| Compound | Space group | Method | Calculated band gap [eV] |
|---|---|---|---|
| BaCaGe2Ni3 | Pmma | r2SCAN meta-GGA | 0.0 |